{"formula": "Y2Pt2O7", "sg": "Fd-3m", "case": "electrons", "xc": "HSE06+SOC", "absolute Seebeck coefficient S(T = 600 K) at doping level N = 1e+18 cm⁻³ [μV/K]": -644, "absolute Seebeck coefficient S(T = 600 K) at doping level N = 1e+19 cm⁻³ [μV/K]": -446, "absolute Seebeck coefficient S(T = 600 K) at doping level N = 1e+20 cm⁻³ [μV/K]": -252, "absolute Seebeck coefficient S(T = 600 K) at doping level N = 1e+21 cm⁻³ [μV/K]": -91}
{"formula": "orthorhombic NdPd2Si", "sg": "Pnma", "xc": "DFT-r2SCAN", "plasma frequency [eV]": 2.3, "v_F,rms [×10⁶ m/s]": 0.31, "N_↑(E_F) + N_↓(E_F) [per eV per atom]": 0.42, "electron-phonon coupling parameter λ_ep": 0.47, "transport EPC parameter": 0.48, "energy below which phonons contribute 50% of the transport coupling constant λ_tr [meV]": 11}
{"formula": "chalcopyrite BeGeP2", "case": "holes", "xc": "r²SCAN+SOC", "remark": "The undoped crystal's own electrons and holes change the coefficient by 10 μV/K or more up to 10¹⁸ per cm³ at 900 K, and the second set's often at heavier doping and lower temperature too. Those values hang on the gap, and on giving electrons and holes the same relaxation time. r2SCAN usually makes a gap too narrow. HSE06 gives these bands a gap of 1.58 eV", "absolute Seebeck coefficient S(T = 900 K) at doping level N = 1e+18 cm⁻³ [μV/K]": 658, "absolute Seebeck coefficient S(T = 900 K) at doping level N = 1e+19 cm⁻³ [μV/K]": 470, "absolute Seebeck coefficient S(T = 900 K) at doping level N = 1e+20 cm⁻³ [μV/K]": 277, "absolute Seebeck coefficient S(T = 900 K) at doping level N = 1e+21 cm⁻³ [μV/K]": 108}
{"formula": "monoclinic Ba3Ca2N6Si2", "sg": "C2/c", "case": "holes", "xc": "r²SCAN+SOC", "absolute Seebeck coefficient S(T = 900 K) at doping level N = 1e+18 cm⁻³ [μV/K]": 734, "absolute Seebeck coefficient S(T = 900 K) at doping level N = 1e+19 cm⁻³ [μV/K]": 535, "absolute Seebeck coefficient S(T = 900 K) at doping level N = 1e+20 cm⁻³ [μV/K]": 338, "absolute Seebeck coefficient S(T = 900 K) at doping level N = 1e+21 cm⁻³ [μV/K]": 152}
{"formula": "rhombohedral F6InSc", "sg": "R-3", "xc": "DFT-r2SCAN", "constant-volume specific heat (Cv, 298 K) [J/g·K]": 0.615}
{"formula": "cubic IrMnSiTi", "sg": "F-43m", "xc": "DFT-r2SCAN", "stiffness matrix element C11 [GPa]": 457, "stiffness matrix element C12 [GPa]": 160, "stiffness matrix element C44 [GPa]": 131}
{"formula": "tetragonal GeSi3", "sg": "P-4m2", "case": "conduction electrons", "xc": "r²SCAN+SOC", "remark": "The undoped crystal's own electrons and holes change the coefficient by 10 μV/K or more up to 10¹⁸ per cm³ at 600 K and up to 10¹⁹ at 900 K, and the second set's often at heavier doping and lower temperature too. Those values hang on the gap, and on giving electrons and holes the same relaxation time. r2SCAN usually makes a gap too narrow. HSE06 gives these bands a gap of 0.89 eV", "(PF/τ)_max (300 K, abs(S) ≥ 100 μV/K) [×10¹⁰ W/(m K² s)]": 4.5, "(PF/τ)_max (600 K, abs(S) ≥ 100 μV/K) [×10¹⁰ W/(m K² s)]": 29}
{"formula": "AgCuIn2S4", "sg": "I-4", "xc": "DFT-r2SCAN", "frequency of the strongest IR mode [1/cm]": 280, "IR intensity of the most intense mode [km/mol]": 581, "IR intensity summed over all modes [km/mol]": 2071, "maximum polar-mode LO frequency ω_LO [1/cm]": 340}
{"formula": "Sr5(PO4)3Cl", "sg": "P63/m", "xc": "DFT-r2SCAN", "phonon contribution to the Helmholtz free energy (T = 50 K) [meV atom⁻¹]": 75, "phonon contribution to the Helmholtz free energy (T = 100 K) [meV atom⁻¹]": 73, "phonon contribution to the Helmholtz free energy (T = 200 K) [meV atom⁻¹]": 62, "phonon contribution to the Helmholtz free energy (T = 298 K) [meV atom⁻¹]": 43, "phonon contribution to the Helmholtz free energy (T = 600 K) [meV atom⁻¹]": -49, "phonon contribution to the Helmholtz free energy (T = 1000 K) [meV atom⁻¹]": -225}
{"formula": "cubic Lu2O7Ta2", "sg": "Fd-3m", "case": "holes", "xc": "r²SCAN+SOC", "remark": "The undoped crystal's own electrons and holes change the coefficient by 10 μV/K or more up to 10²⁰ per cm³ at 300 K, up to 10²¹ at 600 K and up to 10²¹ at 900 K, and the second set's often at heavier doping and lower temperature too. Those values hang on the overlap, and on giving electrons and holes the same relaxation time. r2SCAN can close a real gap. HSE06 gives these bands no gap", "absolute Seebeck coefficient S(T = 900 K) at doping level N = 1e+18 cm⁻³ [μV/K]": 15, "absolute Seebeck coefficient S(T = 900 K) at doping level N = 1e+19 cm⁻³ [μV/K]": 15, "absolute Seebeck coefficient S(T = 900 K) at doping level N = 1e+20 cm⁻³ [μV/K]": 18, "absolute Seebeck coefficient S(T = 900 K) at doping level N = 1e+21 cm⁻³ [μV/K]": 37}
{"formula": "B-type gadolinium pyrosilicate", "case": "evaluated at temperature T = 600 K", "xc": "DFT-r2SCAN", "median mean free path of heat carriers [nm]": 3.4, "median v_g (heat carriers) [km s⁻¹]": 2.0, "median lifetime of heat-carrying phonons [ps]": 1.6}
{"formula": "L12 YAl3", "sg": "Pm-3m", "xc": "HSE06+SOC", "intrinsic Seebeck coefficient at 300 K with DOS scattering [μV/K]": 1, "intrinsic Seebeck coefficient at 600 K with DOS scattering [μV/K]": 2, "intrinsic Seebeck coefficient at 900 K with DOS scattering [μV/K]": 2}
{"formula": "monoclinic Ba2GaGeN", "sg": "P2_1/m", "xc": "r²SCAN+SOC", "remark": "The undoped crystal's own electrons and holes change the coefficient by 10 μV/K or more up to 10¹⁹ per cm³ at 300 K, up to 10²⁰ at 600 K and up to 10²⁰ at 900 K, and the second set's often at heavier doping and lower temperature too. Those values hang on the gap, and on giving electrons and holes the same relaxation time. r2SCAN usually makes a gap too narrow. HSE06 gives these bands a gap of 0.37 eV", "intrinsic electrical conductivity in the most conductive direction divided by the relaxation time at 300 K [×10¹⁸ per Ω m s]": 1.0, "intrinsic electrical conductivity in the most conductive direction divided by the relaxation time at 600 K [×10¹⁸ per Ω m s]": 7.4, "intrinsic electrical conductivity in the most conductive direction divided by the relaxation time at 900 K [×10¹⁸ per Ω m s]": 17, "undoped σ/τ along the second-best conducting axis at 300 K [×10¹⁸ per Ω m s]": 0.22, "undoped σ/τ along the second-best conducting axis at 600 K [×10¹⁸ per Ω m s]": 1.6, "undoped σ/τ along the second-best conducting axis at 900 K [×10¹⁸ per Ω m s]": 3.8}
{"formula": "tetragonal Ag2HgS4Si", "sg": "I-42m", "xc": "DFT-r2SCAN", "stiffness matrix element C11 [GPa]": 77.7, "stiffness matrix element C12 [GPa]": 56.6, "stiffness matrix element C13 [GPa]": 55.0, "stiffness matrix element C33 [GPa]": 80.1, "stiffness matrix element C44 [GPa]": 18.8, "stiffness matrix element C66 [GPa]": 25.9}
{"formula": "triclinic CuO7P2Zn", "sg": "P-1", "xc": "DFT-r2SCAN", "first moment of the normalized copper partial phonon density of states [1/cm]": 202, "first moment of the normalized zinc partial phonon density of states [1/cm]": 171, "first moment of the normalized phosphorus partial phonon density of states [1/cm]": 641, "first moment of the normalized oxygen partial phonon density of states [1/cm]": 528}
{"formula": "monoclinic Ba3MoO6", "sg": "C2/m", "xc": "DFT-r2SCAN", "ε_s": 36.8}
{"formula": "BaLaCuTe3", "sg": "Pnma", "case": "at 300 K", "xc": "r²SCAN+rVV10", "frequency at 50% cumulative lattice thermal conductivity [1/cm]": 34, "frequency at 90% cumulative lattice thermal conductivity [1/cm]": 89}
{"formula": "orthorhombic bismuth niobate", "sg": "Cmc2_1", "case": "conduction electrons", "xc": "r²SCAN+SOC", "absolute Seebeck coefficient S(T = 600 K) at doping level N = 1e+18 cm⁻³ [μV/K]": -596, "absolute Seebeck coefficient S(T = 600 K) at doping level N = 1e+19 cm⁻³ [μV/K]": -399, "absolute Seebeck coefficient S(T = 600 K) at doping level N = 1e+20 cm⁻³ [μV/K]": -211, "absolute Seebeck coefficient S(T = 600 K) at doping level N = 1e+21 cm⁻³ [μV/K]": -73}
{"formula": "orthorhombic Ag3S2Se2V", "sg": "Cmm2", "xc": "r²SCAN and r²SCAN+rVV10", "maximum polar-mode LO frequency ω_LO [1/cm]": 408}
{"formula": "orthorhombic IrLaRh", "sg": "Imma", "xc": "PBEsol+SOC", "plasma frequency along the a axis [eV]": 2.6, "b-axis plasma energy [eV]": 2.5, "ω_p (E ∥ c) [eV]": 2.4}
{"formula": "BaYCuTe3", "sg": "Cmcm", "xc": "r²SCAN+SOC", "remark": "The undoped crystal's own electrons and holes change the coefficient by 10 μV/K or more up to 10¹⁸ per cm³ at 600 K and up to 10¹⁹ at 900 K, and the second set's often at heavier doping and lower temperature too. Those values hang on the gap, and on giving electrons and holes the same relaxation time. r2SCAN usually makes a gap too narrow. HSE06 gives these bands a gap of 0.90 eV", "undoped c-axis Seebeck coefficient at 300 K [μV/K]": 354, "undoped c-axis Seebeck coefficient at 600 K [μV/K]": 190, "undoped c-axis Seebeck coefficient at 900 K [μV/K]": 142}
{"formula": "Ba3Bi2FeO9", "sg": "P-3m1", "xc": "r²SCAN+U", "magnetization M [μB per atom]": 0.00}
{"formula": "K2MnSe2", "sg": "Ibam", "case": "at 300 K", "xc": "r²SCAN+rVV10", "a-axis lattice thermal conductivity of a single 100 nm grain [W/m-K]": 0.94, "lattice thermal conductivity along the b axis within a single 100 nm grain [W/m-K]": 0.60, "κ_L along c in a single 100 nm grain [W/m-K]": 1.6}
{"formula": "Heusler GaNi2Zr", "xc": "DFT-r2SCAN", "T_c (μ* = 0.10) [K]": 10, "T_c (μ* = 0.16) [K]": 7.9}